HF/a-InGaZnO4 (coverage 6.0 nm⁻², clean starting surface), 1.16 nm² cell by r2SCAN+rVV10 (remark: a rebuilt layer, which a real surface needn't reach; one patch of a glass that a learned potential made) → number of cleaved back bonds in the supercell 6
slab model of the orthorhombic Pca21 Hf0.5Zr0.5O2 (111) surface (free-standing, 2 cation layers), polar axis c, Hf and Zr in alternate planes, 1×2 cell, with 1 × (O²⁻ added on the positive face and O²⁻ taken off on the negative face) per 91 Å² cell by r2SCAN+rVV10 (remark: not checked against measurements; it may have no barrier to the lower form; only metastable; the k-mesh can miss a band edge) → ionisation energy of the positively polarised face 6.59 eV, VBM depth below the vacuum level of the negative polar face 6.18 eV, electron affinity (positive polarization face) 3.64 eV, E_vac − E_CBM at the negative polar face 3.23 eV, calculated VBM–CBM gap (counting any surface states) 2.95 eV
Si(100)-(2×1), with one H on each dimer atom, etch step (*Si)2(*SiH)Si(OH) + H2O(g) + NH3(g) → (*Si)(*SiH)Si(OH)2 + *SiH + NH3(g) (H2O breaking the Si-Si back bond, with NH3 as the proton's relay), 1.18 nm² cell by rev-vdW-DF2//r2SCAN+rVV10 (remark: r2SCAN+rVV10 missed its lab check on barriers; a higher saddle may lie on the way; the saddle covers only a later part of the step) → activation energy from the adsorbed state 1.42 eV, barrier height relative to the separated reactants 0.38 eV
a-Si3N4 surface bearing 4.3 NH2 groups and 4.3 NH groups per nm², reaction Ru(tmm)(CO)3 → Ru(tmm)(CO)2* + CO (Ru(tmm)(CO)3 = tricarbonyl(trimethylenemethane)ruthenium) at a full inhibitor layer of benzotriazole (bound by benzotriazole + NH2* → C6H4N3* + NH3; 3.4 per nm²), 1.16 nm² cell, gas at 10 Pa by transition-state theory on HSE06-D3(BJ)//r2SCAN+rVV10 (remark: not checked against measurements; from a constrained structure, not a true saddle; its edge-sharing tetrahedra may be unusually reactive; one patch of a glass that a learned potential made; the slab has a lower form; with estimated vibrations) → Arrhenius activation energy for reaction from the adsorbed state (250 °C) 3.77 eV, log10[k(250 °C)/s⁻¹] for the adsorbed precursor state reacting -22.9, log10 of the reaction probability per surface collision at 250 °C -35.4
2H-aluminium nitride, Nb replacing Al (Nb_Al) by HSE06 (remark: a charge may not be stable) → lowest thermodynamically stable charge state -2 e
single Mo adatom on Mo(110) with 25% of the surface-layer atoms replaced by In by transition-state theory on PBEsol with r2SCAN+rVV10's prefactor (remark: not checked against measurements; the added element's arrangement is assumed) → per-path rate constant for hopping in the lowest-barrier direction at 25 °C 1.3e-18 s⁻¹, per-path rate constant for hopping in the lowest-barrier direction at 100 °C 2.2e-12 s⁻¹, per-path rate constant for hopping in the lowest-barrier direction at 250 °C 2.9e-05 s⁻¹, per-path rate constant for hopping in the lowest-barrier direction at 400 °C 0.26 s⁻¹
amorphous mixed oxide of indium, gallium and zinc in the atomic proportions 5:1:3, O atom (bonded to 2 In and 2 Zn; 3.30 Å from the defect) at an O vacancy (charge +2; the missing O was bonded to 2 In and 1 Zn; nearest metals Zn at 2.2 Å, In at 2.3 Å, In at 2.7 Å, Zn at 3.2 Å and In at 3.3 Å) by LAK on r2SCAN geometries (remark: such values missed their lab check; a learned potential made the glass) → ¹⁷O quadrupole coupling constant (C_Q) 4.96 MHz
wurtzite-type GaN containing Hf at 6.25% of cation sites and charge-balancing cation vacancies at 2.08% of cation sites, stress-free, one quasi-random Ga44Hf3N48 cell by r2SCAN+rVV10 → mean Bader net atomic charge on gallium 1.67 e, mean Bader net atomic charge on hafnium 2.36 e, mean Bader net atomic charge on nitrogen -1.67 e